Calculations on an O atom (bonded to 2 Ga and 1 Zn; to 2 Ga and 2 Zn without the defect; 3.65 Å from the defect) at interstitial H (charge +1; as a hydroxyl; nearest metals Ga at 2.3 Å, Zn at 2.6 Å, Zn at 2.6 Å, Ga at 3.1 Å and Zn at 3.1 Å) in non-crystalline Ga-Zn oxide of metal composition Ga:Zn = 2:1 with LAK on r2SCAN geometries (remark: such values missed their lab check; a learned potential made the glass) yield a ¹⁷O QCC (C_Q) of -4.41 MHz.
With RPBE, we obtain for a Si dangling-bond site (neighbours: two O, one Ge) near the SiO2-on-Ge(001) interface (1.1 Å into the amorphous SiO2 from interface 2, total charge 0, reaction: Si• + H2 → Si-H + H) (remark: one path at one site in one model; the bonds that change differ from those named; an end point may not be fully relaxed; the same calculation in HSE06 missed its lab check) an E(separated products) − E(separated reactants) of 1.04 eV.
Calculations on a Zn atom (bonded to 4 O; 3.03 Å from the defect) at an O vacancy holding one H (charge -1; as H on metal; the missing O was bonded to 1 In and 3 Zn; nearest metals Zn at 1.9 Å, Zn at 2.1 Å, Zn at 2.1 Å, In at 2.2 Å and Zn at 3.1 Å) in non-crystalline In-Zn oxide of metal composition In:Zn = 1:3 with r2SCAN (remark: not checked against measurements; a learned potential made the glass; it may ionize in a larger cell; metals trap two of the electrons, and in HSE06 such forms are almost never as stable as charge +1; without the cell's charged background, about 0.2 eV higher per unit of positive charge; with the core hole its sign may differ) yield an initial-state Zn 1s core-level shift (CLS) from the mean Zn binding energy in the defect-free film of 0.36 eV and an initial-state contribution to the Zn 1s binding energy shift, referenced to the same atom with no defect present of 0.27 eV.
With DD-r2SCAN, we obtain for the B_Ge-V_Ge associate in diamond-cubic germanium (M_tot = 0 μ_B at q = -1, M_tot = 1 μ_B at q = -2) (remark: the spin is unsure; the pair isn't bound at some charges; other motions may carry the capture; depends on the cell's size; such barriers missed their lab check, and real ones can be far lower) a Marcus activation energy for hole capture by the defect in charge state -2 of 0.74 eV.
Calculations on an O atom (neighbours Ga at 1.90 Å (which has 4 O), Zn at 1.97 Å (4 O), Zn at 2.02 Å (4 O), Zn at 2.09 Å (4 O); 1.88 Å from the defect) at an O vacancy (charge +2; the missing O was bonded to 1 Ga and 2 Zn; nearest metals Zn at 1.8 Å, Ga at 2.4 Å, Zn at 2.5 Å, Zn at 2.7 Å and Ga at 2.8 Å) in amorphous In-Ga-Zn-O (In:Ga:Zn = 1:3:6) (broadening width 1 eV, energies corrected to reproduce the experimental peak in ZnO) with r2SCAN with a full core hole (remark: such values missed their lab check; a learned potential made the glass; includes a lasting rearrangement of the glass) yield an O K-edge absorption onset at a cross section of 0.25 Mb of 532.63 eV, an O K-edge absorption centroid position in the 528–548 eV window of 538.47 eV, an energy of the 1st of 2 peaks in the oxygen K-edge X-ray absorption spectrum of 533.9 eV and an energy position of oxygen K-edge XANES peak 2 of 2 of 539.6 eV.
Calculations on the band of the antisymmetric C-H stretch of CH3 bonded to N (the 2nd highest in wavenumber of 3 such; 2 modes per cell) at the reacting site before the step O-H* + (O)2Hf(NEtMe)2* → (O)3Hf(NEtMe)* + HNEtMe (earlier: Hf(NEtMe)4 binds at O-H and loses NEtMe as HNEtMe, then the grafted group loses NEtMe as HNEtMe to another O-H) on amorphous SiO2 surface carrying 4.1 × 10¹⁴ OH/cm² (slab model with a cell area of 1.5 nm²) with r2SCAN+rVV10 (remark: not checked against measurements; one small patch, and a learned potential made the glass) yield an infrared intensity I_⊥ (per cell, field perpendicular to the surface plane) of 19 km/mol.
Calculations on the surface reaction CH3CNC(CH2)CH2_ads → CH2C(CH2)NCCH2_ads + H_ads on CoSi2(110), Co/Si termination with harmonic transition-state theory on r2SCAN+rVV10//rev-vdW-DF2 (remark: the same calculation in rev-vdW-DF2 missed its lab check on barriers; the surface itself rearranges) yield a log10 k_fwd (s⁻¹) at 200 °C of 8.0, a log10 k_fwd (s⁻¹) at 300 °C of 8.8 and a log10 k_fwd (s⁻¹) at 400 °C of 9.4.
Calculations on the reaction Cu* + 2 H(Me2amd)(g) → Cu vacancy holding 2 H + Cu(Me2amd)2(g) (Me2amd = N,N'-dimethylacetamidinate) at a top Cu atom (originally bonded to 3 O) on (111)-oriented CuO with a clean surface (in-plane supercell area: 1.39 nm2) with RPBE//r2SCAN+rVV10 (remark: r2SCAN+rVV10 missed its lab check on which materials etch; another spin state is close in energy; its electronic state is in doubt; r2SCAN+rVV10 distorts this crystal's cell) yield an energy of the overall reaction per atom removed of 0.38 eV.
With r2SCAN with semicore states, we obtain for an O atom (bonded to 4 In at 2.07 to 2.44 Å) in non-crystalline In-Ga oxide of metal composition In:Ga = 2:1 (sample 8, generated by quenching, no defect introduced) (remark: such values missed their lab check; a learned potential made the glass) a ¹⁷O QCC (C_Q) of -0.81 MHz.
With ωB97X-D3(BJ), we obtain for the gas-phase ligand exchange Cu(hfac)(cod) + BH3 → CuH(cod) + BH2OC(CF3)(CHC(CF3)(O)) (cod: 1,5-cyclooctadiene, hfac: hexafluoroacetylacetonate) a r(Cu–H) for the bond formed in the first product of 1.54 Å, a MBO(Cu–H) for the new bond in the first product of 1.00, a Hirshfeld charge of Cu in the first product of 0.15 e, a B–O internuclear separation for the new bond in the second-listed product of 1.55 Å, a second-product Mayer bond order for the newly created B–O bond of 1.52 and a Hirshfeld partial charge q(B) in the second product of 0.09 e.
With binary-encounter-Bethe (BEB) theory on G0W0 levels//ωB97X-D3(BJ), we obtain for gaseous Ge(OH)(acac) (name: (acetylacetonato)(hydroxo)germanium) (remark: this method missed its lab check) a peak value of the total electron ionisation cross-section Q_ion of 21.1 Å².
With DD-PBE0 on HSE06 geometries, we obtain for the In_Si-Ni_i associate in diamond cubic silicon (Fd-3m) (charge 0, spin 1/2, about Cs symmetry, nucleus: Ni with 5 Si at 2.27 to 2.37 Å and 1 In at 2.53 Å, part of the defect and with the most spin) (remark: transition-metal guests' couplings missed their lab check; much of the isotropic part may be the PAW potential's error; the orbital term is left out, and may be large) an isotropic component of the nickel-61 hyperfine tensor of 35.7 MHz.
Calculations on a Ga atom (bonded to 4 O at 1.79 to 1.88 Å) in amorphous Ga2O3 (defect-free, quenched sample 8) with r2SCAN with semicore states (remark: such values missed their lab check; a learned potential made the glass; the sign means little, as η is near 1) yield a ⁷¹Ga quadrupolar coupling constant C_Q of 14.0 MHz.
Calculations on the ligand transfer F* + AlCl(CH3)2 → CH3* + AlFCl(CH3), which hands CH3 to a top Ga atom (originally bonded to 3 N and 3 F) on GaN(0001) with three F for every four top Ga atoms (in-plane supercell area: 1.40 nm2) with transition-state theory on r2SCAN+rVV10 (remark: this method missed its lab check on barriers; a barrierless path may exist; a bond has opened before the start, over an unknown barrier; other bonds change too; the polar slab has an unscreened field; the products lie above the transition state) yield a log10 k (k in s⁻¹) at 150 °C, starting from the adsorbed state of 9.9, a log10 k (k in s⁻¹) at 250 °C, starting from the adsorbed state of 10.4 and a log10 k (k in s⁻¹) at 350 °C, starting from the adsorbed state of 10.7.
Calculations on a near-interface C vacancy, SiO2 on the polar faces of 4H SiC, model no. 3 (C-terminated (000-1) 4H-SiC/SiO2 interface 2, site 3.2 Å from it on the 4H-SiC side, bonded to 4 Si) with HSE06 (remark: one site in one model; involves a charge that breaks a bond of the interface's own) yield a total spin magnetic moment (q = 0) of 0.00 μ_B and a nearest Si–Si spacing across the vacancy for q = 0 of 2.41 Å.
With r2SCAN, we obtain for an O atom (neighbours Ga at 1.84 Å (which has 4 O), Ga at 1.85 Å (3 O), Zn at 1.95 Å (4 O); 2.91 Å from the defect) at an O vacancy with one H 2.5 Å away (charge 0; as H on metal; the missing O was bonded to 1 In, 1 Ga and 2 Zn; the metals nearest to the vacant site are Ga at 1.8 Å, Zn at 2.1 Å, In at 2.4 Å, Zn at 2.5 Å and Ga at 3.3 Å) in amorphous In-Ga-Zn-O (In:Ga:Zn = 1:1:4) (remark: not checked against measurements; a learned potential made the glass; this form is never the stable one in HSE06) an A_iso(¹⁷O) of -27.0 MHz, a smallest-magnitude principal value of the ¹⁷O hyperfine tensor of -14.8 MHz, a ¹⁷O hyperfine principal value (intermediate in magnitude) of -15.0 MHz and a principal ¹⁷O hyperfine coupling constant of largest magnitude of -51.4 MHz.
Calculations on the S_C-C_i associate in 4H-silicon carbide (P6_3mc) (4H polytype, charge +1, C1 symmetry, local vibrational mode: the 2nd highest of 2 found about its light atoms, mainly a stretch of Si-C) with RPBE at r2SCAN's lattice (remark: may lie within the host's longitudinal optical band) yield a mode frequency (harmonic) of 958 cm⁻¹.
Calculations on an In atom (neighbours O at 2.01, 2.14, 2.15 and 2.28 Å; H at 1.75 Å; nearest metal Ga at 2.97 Å; 1.75 Å from the defect) at an O vacancy with one H 2.7 Å away (charge -1; as H on metal; the missing O was bonded to 4 In; the metals nearest to the vacant site are In at 1.9 Å, In at 2.3 Å, In at 2.6 Å, In at 2.7 Å and In at 2.8 Å) in amorphous In-Ga-Zn-O (In:Ga:Zn = 3:1:1) with LAK on r2SCAN geometries (remark: such values missed their lab check, which had only other elements; a learned potential made the glass; it may ionize in a larger cell; metals trap two of the electrons, and in HSE06 such forms are almost never as stable as charge +1) yield an indium-115 quadrupolar coupling C_Q of -359 MHz and an EFG asymmetry parameter η of 0.16.
Calculations on Al on Si's site next to a vacancy of O in ZrSiO4 (I41/amd) (charge +2, spin 1/2, about C1 symmetry, nucleus: Zr with 8 O at 2.11 to 2.31 Å, 2.18 Å from the atom with the most spin) with r2SCAN on HSE06 geometries yield a quadrupolar coupling constant of ⁹¹Zr of -21.5 MHz and a net unpaired spin inside the atomic Voronoi polyhedron of -0.011 electrons.
Calculations on the reaction 1/2 N2(g) → N(surface) on clean Al(100) surface after uptake of 12.6 N atoms/nm² (in-plane supercell area: 1.27 nm2) with r2SCAN+rVV10 (remark: this method missed its lab check; a rebuilt layer, which a real surface needn't reach) yield a mean reaction energy between zero coverage and this coverage of -2.30 eV and a ΔE_r averaged over the coverage interval starting at 9.4 nm⁻² and ending at this coverage of -2.94 eV.
With G0W0@ωB97X-D3(BJ)//ωB97X-D3(BJ), we obtain for gaseous ZnCl(OiPr) (name: chloro(isopropoxo)zinc) (remark: not checked against measurements) a binding energy of occupied level 8 counted down from the HOMO, degenerate levels counted once of 14.2 eV, a binding energy of occupied level 9 counted down from the HOMO, degenerate levels counted once of 15.0 eV, a binding energy of occupied level 10 counted down from the HOMO, degenerate levels counted once of 15.4 eV, a binding energy of occupied level 11 counted down from the HOMO, degenerate levels counted once of 16.2 eV, a binding energy of occupied level 12 counted down from the HOMO, degenerate levels counted once of 17.9 eV and a binding energy of occupied level 13 counted down from the HOMO, degenerate levels counted once of 18.2 eV.
Calculations on an O atom (neighbours Zn at 1.91 Å (which has 4 O), Zn at 2.01 Å (4 O), In at 2.30 Å (6 O)) in non-crystalline In-Zn oxide of metal composition In:Zn = 2:1 (melt-quench model no. 5, without defects, 1 eV smearing, energy calibration from the experimental ZnO peak position) with r2SCAN with half a core hole (remark: not checked against measurements; a learned potential made the glass) yield an O K-edge absorption cross section at the 1st of 3 peaks of 1.34 Mb, a X-ray absorption cross-section σ at the 2nd of 3 O K-edge peaks of 0.95 Mb and an O K-edge absorption cross section at the 3rd of 3 peaks of 0.45 Mb.
Calculations on the reaction Si-O + HCl → Si-Cl + H-O of one molecule with one Si-O bond in a-MgSiO3 (at a 1.62 Å scissile bond chosen as representative, where the attacked silicon has 4 O ligands and the leaving oxygen binds 1 Si and 2 Mg at 97° and 129° to the bond) with PBE0-D3(BJ) on r2SCAN+rVV10 geometries (remark: the same calculation in r2SCAN+rVV10 missed its lab check on reaction energies; a learned potential made the glass; other bonds change too; the search is unsure in glasses with a metal; the molecule splits at another bond first) yield a ΔE_rxn (vs. free molecule + empty glass, negative = favourable) of 2.15 eV.
Calculations on gaseous doublet Co(SiH3)2Cl2 with ωB97X-D3(BJ) (remark: a species has a lower, rearranged form; a species is a high-lying doublet, not what would really form) yield an electric dipole moment of 1.62 D.